Within HSE06+D3, stannite CuZn2InS4 (I-42m) is found to have a net spin moment of 0.00 μB per atom.

triclinic NiGeO2 (P1, No. 1) was studied in r2SCAN+U, where its density ρ equals 5.40 g/cc.

The (21-1) surface of Ti4TaIr (C2/m) was studied in r²SCAN, where its workfunction equals 3.63 eV.

hexagonal ordered MnSb0.25As0.75 (P-6m2, No. 187) was studied in r²SCAN, where its volume per atom equals 18.5 Å3/atom.

Within r²SCAN, WCd7Zn8Si16P32 (I-4) is found to have an enthalpy of formation of -0.29 eV/atom.

Within r2SCAN+rVV10, AgIn2AlAs2Te2 (P-4m2) is found to have a computed smallest valence-to-conduction band separation at the same k-point of 0.43 eV.

hexagonal AlNiY (P-62m, No. 189) was studied in r²SCAN, where its enthalpy of formation equals -0.59 eV/atom.

Within r²SCAN, cubic ErSm3O6 (Ia-3, No. 206) is found to have a shear elastic modulus of 60 GPa and a modulus of elasticity of 159 GPa.

Within r²SCAN, the (105) tetragonal Mo5Ta4Hf surface (P4/mmm, No. 123) is found to have a workfunction of 4.64 eV.

Within r²SCAN, cubic ZrMg6S8 (Fm-3m, No. 225) is found to have a volume per atom of 18.9 Å3/atom.

orthorhombic Al2Sr2O5 (Ima2, No. 46) was studied in r2SCAN+rVV10, where its volume per atom equals 12.3 Å3/atom.

Within r²SCAN, monoclinic Zr5HfN6 (C2/m, No. 12) is found to have a surface energy γ of the lowest-energy face in its most stable termination of 1.58 J/m^2 and a Φ (lowest-energy face, lowest-energy termination) of 2.15 eV.

chalcopyrite AgInS2 (I-42d) (gap: HSE06, wavelength: 589, thickness: 500) was studied in r2SCAN with independent particles and HSE06's gap, where absorption reaches 1 per μm, where its E(α = 1 μm⁻¹) equals 1.58 eV.

the (102) tetragonal Zn2AgBO4 surface (I-4, No. 82) was studied in r²SCAN, where its γ_surf equals 0.67 J/m^2.

monoclinic Y2OS2 (P2_1/c, No. 14) was studied in r²SCAN, where its density ρ equals 4.43 g/cc, its formation energy ΔEcp relative to the most competing phases equals 11 meV/atom and its atomisation energy per atom equals 6.35 eV/atom.

The (015) surface of Ag3Au4 (Immm) was studied in r²SCAN, where its γ_surf equals 0.97 J/m^2.